{"formula": "P63/mmc V2AlC(10-10) on P42/mnm GeO2(110), fit 2", "xc": "r2SCAN+rVV10", "shortest nearest-neighbour distance across the interface [angstrom]": 1.89, "interface dipole Δ [eV]": -1.25}
{"formula": "Pm-3m ScPt₃(100)/Fm-3m NaCl(100) interface", "xc": "r2SCAN+rVV10", "shortest nearest-neighbour distance across the interface [angstrom]": 2.66, "interface dipole Δ [eV]": 1.86}
{"formula": "Im-3m Cr(100)/Fm-3m LiH(100) interface", "xc": "r2SCAN+rVV10", "shortest nearest-neighbour distance across the interface [angstrom]": 1.89, "interface dipole Δ [eV]": 2.47}
{"formula": "P4/mbm Nb₃Si₂(110)/Fm-3m BaSe(100) interface", "xc": "r2SCAN+rVV10", "shortest nearest-neighbour distance across the interface [angstrom]": 2.57, "interface dipole Δ [eV]": 2.39}
{"formula": "R-3m PtCoO₂(0001)/Cmcm CaPtO₃(110) interface", "xc": "r2SCAN+rVV10", "shortest nearest-neighbour distance across the interface [angstrom]": 1.94, "interface dipole Δ [eV]": -0.141}
{"formula": "Fm-3m TiN(100)/Fd-3m Ge(100) interface", "xc": "r2SCAN+rVV10", "shortest nearest-neighbour distance across the interface [angstrom]": 2.65, "interface dipole Δ [eV]": -1.88}
{"formula": "P63/mcm Sc5Si3(0001) on Fm-3m ThO2(111)", "xc": "r2SCAN+rVV10", "shortest nearest-neighbour distance across the interface [angstrom]": 2.03, "interface dipole Δ [eV]": 1.57}
{"formula": "Fd-3m MgCu₂(111)/Fm-3m CaSe(100) interface", "xc": "r2SCAN+rVV10", "shortest nearest-neighbour distance across the interface [angstrom]": 2.46, "interface dipole Δ [eV]": 1.51}
{"formula": "P6₃/mmc Co(0001)/R-3c AlF₃(0001) interface, lattice match 2", "xc": "r2SCAN+rVV10", "shortest nearest-neighbour distance across the interface [angstrom]": 2.05, "interface dipole Δ [eV]": -2.06}
{"formula": "Fm-3m Cu(100)/P4₂/mnm ZnSb₂O₆(100) interface, lattice match 2", "xc": "r2SCAN+rVV10", "shortest nearest-neighbour distance across the interface [angstrom]": 1.85, "interface dipole Δ [eV]": -1.81}
{"formula": "Fm-3m ScS(100)/Fd-3m Ge(100) interface", "xc": "r2SCAN+rVV10", "shortest nearest-neighbour distance across the interface [angstrom]": 2.83, "interface dipole Δ [eV]": -1.84}
{"formula": "Fm-3m TaN(100) on Fm-3m Li2O(111)", "xc": "r2SCAN+rVV10", "shortest nearest-neighbour distance across the interface [angstrom]": 1.95, "interface dipole Δ [eV]": 1.82}
{"formula": "Cmcm BaPd(010)/Fm-3m YB₁₂(111) interface", "xc": "r2SCAN+rVV10", "shortest nearest-neighbour distance across the interface [angstrom]": 2.18}
{"formula": "P-3m1 PtSe₂(0001)/P6₃/m Si₃N₄(0001) interface", "xc": "r2SCAN+rVV10", "shortest nearest-neighbour distance across the interface [angstrom]": 2.50, "interface dipole Δ [eV]": -1.09}
{"formula": "P4/mmm TiAl(001)/I4/mmm SrO₂(001) interface", "xc": "r2SCAN+rVV10", "shortest nearest-neighbour distance across the interface [angstrom]": 1.84, "interface dipole Δ [eV]": 2.07}
{"formula": "Pnma Cr3C(001) on Fm-3m CaO(100)", "xc": "r2SCAN+rVV10", "shortest nearest-neighbour distance across the interface [angstrom]": 2.07, "interface dipole Δ [eV]": 3.52}